Calculated properties

With PBEsol on HSE06 geometries, we obtain for an In–vacancy defect pair (In_{Ga}–V_{O}) in monoclinic gallium(III) oxide (charge +1, spin 1/2, on the Ga site with 4 O at a mean 1.84 Å and the O site with 3 Ga at a mean 1.91 Å, about Cs symmetry, nucleus: Ga with 6 O at 1.92 to 2.08 Å, 3.53 Å from the atom with the most spin, mean of 2 alike) (remark: this charge is never the stable one) a quadrupole coupling eQVzz/h of ⁶⁹Ga of 11.9 MHz and a net spin on the atom (in its Voronoi cell) of 0.003 electrons.